With r²SCAN, we obtain for Sc$_{6}$Ni$_{2}$Si (space group Immm, no. 71) a width of hyperbolic range of 0.00 eV and a mean interband ε2 from 800 to 2500 nm of 40.

With r²SCAN, we obtain for YMg6Zn6 (space group Immm) a width of hyperbolic range of 0.00 eV and a mean interband ε2 from 800 to 2500 nm of 59.

Calculations on Sb$_{2}$Se (space group C2/m, no. 12) with r²SCAN+rVV10 yield a width of hyperbolic range of 0.00 eV and a mean interband ε2 from 800 to 2500 nm of 28.

Calculations on LaScSn$_{6}$ (space group P4/mmm, no. 123) with r²SCAN yield a width of hyperbolic range of 0.00 eV and a mean interband ε2 from 800 to 2500 nm of 51.

With r²SCAN, we obtain for Ca$_{3}$GaAl$_{3}$ (space group C2/m, no. 12) a width of hyperbolic range of 0.00 eV and a mean interband ε2 from 800 to 2500 nm of 29.

Calculations on Sc8P3OS3 (space group R-3m) with r²SCAN yield a width of hyperbolic range of 0.00 eV and a mean interband ε2 from 800 to 2500 nm of 25.

Calculations on Sc2CoSi3 (space group Cm) with r²SCAN yield a width of hyperbolic range of 0.00 eV and a mean interband ε2 from 800 to 2500 nm of 40.

Calculations on hexagonal MnPtGa (space group P6$_{3}$/mmc, no. 194) with r²SCAN yield a width of hyperbolic range of 0.00 eV and a mean interband ε2 from 800 to 2500 nm of 17.

Calculations on Y$_{2}$NiPt$_{3}$Al$_{2}$ (space group P3m1, no. 156) with r²SCAN yield a width of hyperbolic range of 0.00 eV and a mean interband ε2 from 800 to 2500 nm of 37.

Calculations on Ca$_{3}$LaZn$_{8}$ (space group R3m, no. 160) with r²SCAN yield a width of hyperbolic range of 0.00 eV and a mean interband ε2 from 800 to 2500 nm of 52.

With r²SCAN, we obtain for La$_{2}$AuZn$_{5}$ (space group Cmcm, no. 63) a width of hyperbolic range of 0.00 eV and a mean interband ε2 from 800 to 2500 nm of 52.

Calculations on Mg$_{5}$Cu$_{3}$ (space group P4/mmm, no. 123) with r²SCAN yield a width of hyperbolic range of 0.00 eV and a mean interband ε2 from 800 to 2500 nm of 27.

Calculations on Pt$_{6}$Zn$_{5}$Si (space group Immm, no. 71) with r²SCAN yield a width of hyperbolic range of 0.00 eV and a mean interband ε2 from 800 to 2500 nm of 26.

With r²SCAN, we obtain for CaMg$_{8}$Pd$_{4}$ (space group I4/mmm, no. 139) a width of hyperbolic range of 0.00 eV and a mean interband ε2 from 800 to 2500 nm of 34.

Calculations on VCr$_{5}$Ge$_{2}$ (space group P-4m2, no. 115) with r²SCAN yield a width of hyperbolic range of 0.00 eV and a mean interband ε2 from 800 to 2500 nm of 39.

With r²SCAN, we obtain for TmAuAl (space group Pnma, no. 62) a width of hyperbolic range of 0.00 eV and a mean interband ε2 from 800 to 2500 nm of 33.